First-principles data

We ran hybrid DFT (HSE06) on LaOsSi3 in I4mm and found that its mean atomic volume is 18.1 Å³/atom.

We ran DFT (r2SCAN) on CaMg2CdO4 in Cmmm (-3% biaxial strain in the (001) plane) (remark: without LO-TO splitting) and found that its ω_max(Γ) is 621 cm^-1.

When Sn2Si2CGe3 in Amm2, orthorhombic (uniaxial [001] strain of -3%) is calculated with DFT (PBEsol), the E(ε) − E(0) is 3.944 meV per atom and the uniaxial stress (tension positive) is -1.981 GPa.

We ran DFT (LDA) on CuGeP2 in I-42d, tetragonal and found that its density of electronic states g(E) within roughly 0.2 eV on either side of the Fermi level is 0.472 states/eV per atom.

When Cs2H4AsP in Imm2 is calculated with DFT (PBEsol), the conduction-band effective mass is 0.88 m_e.

We ran DFT (PBEsol) on MoPd2 in Immm and found that its mean atomic volume is 14.5 Å³/atom.

We ran DFT (r2SCAN) on Sr2RuGa in R3m, rhombohedral (-1.5% isotropic strain within the (0001) plane) and found that its ε⊥ (normal to the (0001) plane) is 0.921 %.

We ran hybrid DFT (HSE06) on CdAc2O4 in I4/mmm and found that its theoretical smallest direct gap is 4.085 eV.

When YScSbAsO8 in I-4m2 is calculated with AM05, the mean atomic volume is 13.2 Å³/atom.

When TaWSe2Te2 in P3m1, trigonal (-0.5% isotropic strain within the (0001) plane) is calculated with r2SCAN+rVV10, the density of electronic states g(E) within roughly 0.2 eV on either side of the Fermi level is 0.473 states/eV per atom, the E(ε) − E(0) is 0.707 meV per atom and the mean in-plane normal stress in the tension-positive convention is -0.928 GPa.

When K3AgBr3I in Cm, monoclinic is calculated with hybrid DFT (HSE06), the theoretical energy gap is 3.92 eV.

We ran PET-OMat-S (machine-learned potential) on TaNb3Mo4 in Pmmm, orthorhombic and found that its wavenumber of the lowest-lying optical phonon at the Brillouin zone centre (negative if imaginary) is 84.09 cm^-1.